NiAs-type iron(II) sulfide by r²SCAN+rVV10 => E_f -0.45 eV/atom [observed: formation enthalpy -95.3 kJ/mol (NiAs type, 298 K)]
MgZnBeS3 [R3m] by r²SCAN+rVV10 => E_f -1.20 eV/atom
ScTi2N2 [Immm] by r2SCAN meta-GGA => E_f -1.70 eV/atom
TiMo2In [Cmc21] by r2SCAN meta-GGA => E_f -0.14 eV/atom
La2TbTiO6 [P21/c] by r²SCAN+U => E_f -3.68 eV/atom
Sc2SbTe3 [Cm] by r²SCAN+rVV10 => E_f -1.18 eV/atom
Hf2V5Ni3 [R-3m] by r2SCAN meta-GGA => E_f -0.16 eV/atom
BaPd3Si5 [Cm] by r2SCAN meta-GGA => E_f -0.38 eV/atom
OsZn3 [P63/mmc] by r2SCAN meta-GGA => E_f 0.09 eV/atom
Co2B6O9F3(NO3) [P3] by r²SCAN+U+rVV10 => E_f -2.16 eV/atom
MgRu2Te5 [P21] by r²SCAN+rVV10 => E_f -0.51 eV/atom
LiScMg2Cr4Si4 [P4mm] by r2SCAN meta-GGA => E_f -0.22 eV/atom
SiSeF8 [P-3] by r²SCAN+rVV10 => E_f -2.63 eV/atom
Ca6La2NiMn3Ge4O24 [R-3] by r2SCAN meta-GGA => E_f -2.58 eV/atom
Ti2RuO5 [Pmn21] by r²SCAN+U => E_f -2.66 eV/atom
Bi2SiS5 [P-1] by HSE06+D3 => E_f -0.54 eV/atom
Fe3CoB2 [Fmm2] by r²SCAN+rVV10 => E_f -0.25 eV/atom
rhombohedral bismuth telluride [R-3m] by optB86b-vdW => E_f -0.22 eV/atom [observed: formation enthalpy -77.4 kJ/mol (298 K)]
Ba2NiGe2P5 [P21/c] by r2SCAN meta-GGA => E_f -0.66 eV/atom
CoPd5Si2 [P-1] by r2SCAN meta-GGA => E_f -0.47 eV/atom
Sr5VSb4 [C2] by r2SCAN meta-GGA => E_f -1.06 eV/atom
Rh2FeAl [Fm-3m] by r2SCAN meta-GGA => E_f -0.72 eV/atom
GaNbO3 [Pc] by r2SCAN meta-GGA => E_f -2.36 eV/atom
Ba4MnTi3(BO3)8 [R-3c] by r²SCAN+rVV10 => E_f -2.99 eV/atom
Mn3TiN3 [P4/mmm] by r2SCAN meta-GGA => E_f -0.97 eV/atom
ThFeC [P42/mmc] by r2SCAN meta-GGA => E_f -0.27 eV/atom
ScSbN [Cmce] by r²SCAN+rVV10 => E_f -1.43 eV/atom
Fe3Ge2Te6 [P-31c] by r2SCAN meta-GGA => E_f 0.01 eV/atom
VB2O4 [Pccn] by r²SCAN+U => E_f -2.38 eV/atom
VMo2S6 [Cmcm] by r²SCAN+rVV10 => E_f -0.98 eV/atom
FeSc2RuTe6 [F222] by r²SCAN+rVV10 => E_f -0.64 eV/atom
CuMgCrTe3 [P21/m] by r²SCAN+rVV10 => E_f -0.52 eV/atom